Calculated properties

Crystal  Symmetry  System  Method  Remark  Result  observed
TaZn2  Immm  on the lattice of TaPd2  HSE06  -  calculated Eg 0.00 eV  -
rhombohedral YCuSe₂  R-3m, no. 166  -  rev-vdW-DF2  -  formation energy from the elements -1.12 eV atom⁻¹  -
rhombohedral ScVN₂  R-3m, no. 166  same cell size and shape as ScTiN₂  vdW-DF-cx  -  density of states within about 0.2 eV of the Fermi energy 0.508 states/eV per atom; average band velocity magnitude at EF 3.160 10⁵ m/s  -
2H-tantalum disulphide  P6₃/mmc, no. 194  (0001) in-plane biaxial strain of +1.5%  r2SCAN+D3(BJ)  -  lattice strain Δd/d0 of the (0001) planes -0.412 %  -
tetragonal YCo₂Ag  P4/mmm, no. 123  -  WC  -  density of states within about 0.2 eV of the Fermi energy 1.125 states/eV per atom; average band velocity magnitude at EF 2.180 10⁵ m/s; spin polarization near the Fermi level -87.28 %; highest spin magnetic moment among all atomic sites 0.952 Bohr magnetons  -
Ti2AlC  R-3m  -  HISS  -  frequency of the lowest Γ-point optical mode (negative values denote imaginary frequencies) 190.2 cm-1  -
orthorhombic calcium molybdenum oxide  Cmcm, no. 63  -  PBEsol  -  bulk elastic modulus 54 GPa  CaMoO4 (powellite, I41/a): bulk modulus 81 GPa (single crystal, 298 K, adiabatic)
tetragonal Li₂ZnGeTe₄  I-42m, no. 121  -  PBEsol+D3(BJ)  doubtful: it includes the strain energy of another functional's geometry  formation energy from the elements -0.38 eV atom⁻¹  -
tetragonal YHfAl  P4/nmm, no. 129  -  r²SCAN  -  phonon contribution to the basal-plane electrical resistivity at 300 K 70.34 uOhm cm; phonon-limited electrical resistivity ρc at 300 K 95.09 uOhm cm; dimensionless electron–phonon coupling λel-ph 0.540; 300 K electron mean free path 2.984 nm  -
monoclinic SrSb₃  C2/m, no. 12  -  HISS  doubtful  calculated Eg 0.36 eV  -
tetragonal CaZrIr  P4/nmm, no. 129  -  PET-OMat-S (machine-learned potential)  without LO-TO splitting  highest-frequency Γ mode without LO–TO splitting 219 cm-1  -
Mo2SSe2Te  P3m1  on the lattice of Hf2SSe2Te  r2SCAN+rVV10  -  net magnetic moment μ 0.67 Bohr magnetons per atom  -
InCuSn  F-43m  -  r²SCAN  -  calculated Eg 0.00 eV  -
rhombohedral Hg₂Zn₃S₃Te₂  R3m, no. 160  same cell size and shape as Cd₂Zn₃S₃Te₂  PBEsol  without LO-TO splitting  highest-frequency Γ mode without LO–TO splitting 320 cm-1  -
rhombohedral zinc metasilicate  R3c, no. 161  -  r2SCAN+D3(BJ)-ATM  -  mean high-frequency relative permittivity 3.716; directionally averaged long-wavelength refractive index 1.928; birefringence (ne − no) -0.026  ZnSiO3 (amorphous): refractive index 1.65 (at 589 nm)
rhombohedral Rb₂ScGaBr₆  R-3, no. 148  -  PBEsol  doubtful: the cell is unstable against strain in DFT  stiffness matrix element C11 23.03 GPa; stiffness matrix element C12 23.42 GPa; stiffness matrix element C13 13.56 GPa; stiffness matrix element C33 20.24 GPa; stiffness matrix element C44 -14.88 GPa  -